[SevenNet-l3i5 (machine-learned potential)] rhombohedral tungsten cobalt nickel silicide (W2CoNiSi2) [No. 166] (remark: without LO-TO splitting): highest phonon wavenumber at q = 0 (without LO–TO splitting) = 379 cm-1
[DFT (PBE)] TiHfCN [P4/mmm]: DOS within ~0.2 eV of E_F = 0.293 states/eV per atom, mean Fermi speed = 6.701 10⁵ m/s
[PET-OMat-S (machine-learned potential)] rhombohedral B3AlP2As2 [No. 160]: ΔE_f = -0.10 eV atom⁻¹
[PBE+D3(BJ)] α-LiAlO2 [No. 166], (0001)-plane biaxial strain: +2%, cell clamped out of plane: strain-induced change in total energy = 9.590 meV/atom, average in-plane stress (σ_xx + σ_yy)/2 (tensile > 0) = 9.258 GPa
[DFT (PBEsol)] AuGaSbCl [R3m], at 1.5 GPa: DOS within ~0.2 eV of E_F = 0.482 states/eV per atom, mean Fermi speed = 5.870 10⁵ m/s
[revPBE] Pb2TiSnO6 [Pmm2]: electron band mass = 0.58 m_0
[DFT (PBEsol)] orthorhombic TaTiW2 intermetallic [No. 47]: ΔE_f = -0.02 eV atom⁻¹
[DFT (PBE)] hexagonal Ti3Co3Ge2Si [No. 189], -0.5% biaxial strain parallel to (0001): strain component in the direction normal to (0001) = 0.551 %
[r2SCAN+D3(BJ)] trigonal ordered W0.5Mo0.5SSe [No. 164]: cell length a = 3.233 angstrom, c-axis length = 25.42 angstrom, volumetric mass density = 7.242 g/cm^3, average nearest-neighbor distance ⟨d_NN⟩ = 2.447 angstrom, d_min(Mo–first shell) = 2.408 angstrom, longest center-to-vertex distance in the Mo coordination polyhedron = 2.519 angstrom
[SevenNet-l3i5 (machine-learned potential)] HfZr2SiN2 [Amm2]: ΔE_f = -1.03 eV atom⁻¹
[optB88-vdW] GeSSe, nanosheet (remark: doubtful): WF = 6.11 eV
[GLLB-SC] Sn2Ge2Se3Te [Pm]: theoretical electronic band gap = 0.68 eV
[DFT (PBEsol)] tetragonal strontium titanium oxide (SrTiO3) [No. 99], in the BaTiO3 lattice: theoretical electronic band gap = 1.85 eV [observed: unstrained SrTiO3 (perovskite, Pm-3m): band gap 3.25 eV (indirect)]
[GFN1-xTB (tight binding)] tetragonal ordered Sn0.125Si0.875 [No. 115], in the GeSi7 lattice: elastic constant C44 = 37.29 GPa, ν (Hill average) = 0.342, longitudinal sound speed in the polycrystalline material = 7.064 km/s, v_t (polycrystal) = 3.463 km/s, θ_D from the mean sound velocity = 411.7 K
[GW (G0W0 from PBE)] tetragonal ordered ZnTe0.5Se0.5 [No. 115], +1% biaxial strain parallel to (100): theoretical lowest direct bandgap = 1.497 eV [observed: unstrained ZnTe0.5Se0.5 (alloy, F-43m): band gap 2.12 eV]
[GFN1-xTB (tight binding)] trigonal ordered Sn0.25Si0.75 [No. 156], under uniaxial strain of -1.6% in the [11-20] direction (remark: without LO-TO splitting): highest phonon wavenumber at q = 0 (without LO–TO splitting) = 450 cm-1